First-principles data

Task: estimate the r2SCAN+rVV10 result for Mo3Ti2Se7Te3 (P3m1).
Answer: E_f -0.7 eV/atom

Q: What does MACE-MPA-0 (machine-learned potential) give for V5RhCd2 (P-4m2)?
A: The E_f is 0.2 eV/atom.